Compound, System, Theory, Remark, Result
"OH-terminated α-cristobalite SiO₂(101), 4.9 single SiOH/nm²", "reaction O-H* + Ta(NMe2)5 → O-Ta(NMe2)4* + HNMe2 (first ligand exchange), cell cross-section 1.63 nm² parallel to the surface", ωB97M-V//r²SCAN+rVV10, r2SCAN+rVV10 missed its lab check on barriers; a lower path may exist; the saddle may be that of another motion, "reaction barrier, largest energy increase from a minimum to a saddle 0.13 eV"
amorphous form of HfF₄, "ligand transfer F* + SiCl3(CH3) → Cl* + SiFCl2(CH3), which hands Cl to a top Hf atom (originally bonded to 6 F), simulation cell with a 1.39 nm² cross-section parallel to the surface", RPBE//r²SCAN+rVV10, r2SCAN+rVV10 missed its lab check on barriers; one site of one small amorphous model, intrinsic barrier from the adsorbed state 0.76 eV; transition-state energy vs. reactants at infinite separation 1.07 eV; reverse activation energy from the adsorbed products 0.68 eV; largest cumulative energy rise from any state to a later one on the reaction and desorption pathway 1.07 eV
β-Si3N4(0001) with 6.0 NH2 and 6.0 NH per nm², "reaction Al-N-H* + Si2Cl6 → Al-N-Si(SiCl3)Cl2* + HCl (next cycle's ligand exchange; following N-H* + AlMe3 → N-AlMe2* + CH4 and then N-AlMe2* + NH3 → N-AlMe(NH2)* + CH4 and then N-AlMe(NH2)* + NH3 → N-Al(NH2)2* + CH4; the grafted Al is bonded to one N and two NH2 of the surface; SiCl3 = trichlorosilyl), 1.50 nm² cell", RPBE//r²SCAN+rVV10, r2SCAN+rVV10 missed its lab check on barriers; a higher saddle may lie on the way, barrier height ΔE‡ referenced to the adsorbed reactant state 0.78 eV; relative energy of the TS (separated reactants = 0) 0.37 eV; reverse activation energy relative to the adsorbed products 0.52 eV
"Ge(100)-(2×1), with one OH and one H on each dimer, and every OH on the same side of the row", "etch step (*Ge)2(*GeH)Ge(OH) + HF(g) → (*Ge)(*GeH)GeF(OH) + *GeH (HF breaking the Ge-Ge back bond), at the Ge that starts bonded to O at 1.80, Ge at 2.44, Ge at 2.45 and Ge at 2.52 Å, whose 2.44 Å bond breaks, 1.28 nm² cell", HSE06-D3(BJ)//r²SCAN+rVV10 with a ωB97M-V cluster correction, r2SCAN+rVV10 missed its lab check on barriers, ΔE‡ relative to the adsorbed reactants 2.01 eV; relative TS energy (separated reactants = 0) 1.27 eV; reverse barrier 1.31 eV